Computed values

LiAgCuMg4In2AlS10 in C2 | DFT-r2SCAN | calculated bandgap 1.60 eV